DFT results

r²SCAN+rVV10 on rev-vdW-DF2 geometries run on bare (111)-oriented silver surface, ordered monolayer of the thiol C11H24OS (R-SH → RS* + ½ H2, R = 11-hydroxyundecyl), 4.63 molecules per nm², 1 per cell (remark: not checked against measurements) finished: work function of the uncoated surface = 4.53 eV
r²SCAN+rVV10//rev-vdW-DF2 run on dissociation of adsorbed SiHCl₃ into SiCl₃* and H* on Si-terminated NiSi₂(111) bearing 5.2 CH₂CHCH₂ per nm², 1.15 nm² cell (remark: the same calculation in rev-vdW-DF2 missed its lab check on clean surfaces' barriers; the surface itself rearranges; the layer has a lower arrangement that the search missed; the search may have missed a lower arrangement of the layer; no saddle was found on the path) finished: energy of the proposed path's top above the adsorbed reactant = 1.09 eV